Simulation summary

BaTh(PO4)2 (C2/c) was studied in r2SCAN+rVV10, where its shear modulus G equals 28 GPa and its Young modulus equals 75 GPa.

CoCu₂Ga₆ (Immm, orthorhombic) was studied in DFT-r2SCAN, where its shear modulus G equals 38 GPa and its Young modulus equals 103 GPa.

Rb₃Hg₄F₁₂ (Im-3m, cubic) was studied in DFT-r2SCAN, where its shear modulus G equals 18 GPa and its Young modulus equals 48 GPa.

EuRhB (P4/nmm, tetragonal) was studied in DFT-r2SCAN, where its shear modulus G equals 41.3 GPa and its Young modulus equals 98 GPa.

Within DFT-PBE, SmZn4 (C2/m) is found to have a shear modulus G of 25.4 GPa and a Young modulus of 68 GPa.

Al4SiC4 (P63mc) was studied in DFT-r2SCAN, where its shear modulus G equals 122 GPa and its Young modulus equals 292 GPa.

Within r2SCAN+rVV10, Rb₂HgS₂ (C2/m, monoclinic) is found to have a shear modulus G of 5 GPa and a Young modulus of 15 GPa.

CsBiHgTe₃ (Cmcm, orthorhombic) was studied in r2SCAN+rVV10, where its shear modulus G equals 14 GPa and its Young modulus equals 35 GPa.

Within DFT-r2SCAN, EuCdSi (P6₃/mmc, hexagonal) is found to have a shear modulus G of 34.4 GPa and a Young modulus of 83 GPa.

ordered W₀.₅Mo₁.₅B (Fmm2, orthorhombic) was studied in DFT-r2SCAN, where its shear modulus G equals 165.1 GPa and its Young modulus equals 421 GPa.

Within DFT-r2SCAN, Ti4Re3Cu (Im-3m) is found to have a shear modulus G of 76.3 GPa and a Young modulus of 205 GPa.

Sc2CoAl4Ge2 (I4/mmm) was studied in DFT-r2SCAN, where its shear modulus G equals 70.4 GPa and its Young modulus equals 173 GPa.

Tl₂PbSnS₄ (P2₁2₁2, orthorhombic) was studied in r2SCAN+rVV10, where its shear modulus G equals 8 GPa and its Young modulus equals 22 GPa.

Within DFT-r2SCAN, Na₂BiAuO₄ (C2/m, monoclinic) is found to have a shear modulus G of 24 GPa and a Young modulus of 63 GPa.

Within DFT-r2SCAN, RuAsP (Pmn21) is found to have a shear modulus G of 134 GPa and a Young modulus of 321 GPa.

SrOs₂As₂ (I4/mmm, tetragonal) was studied in DFT-r2SCAN, where its shear modulus G equals 34 GPa and its Young modulus equals 92 GPa.